Calculated properties

rhombohedral (HF)₃(NF₃) in R3, No. 146 by BSE on r2SCAN => N K-edge XLD 16.210 Mb, redshift of the first nitrogen K-edge peak from the conduction band onset by the Bethe-Salpeter equation 9.4 eV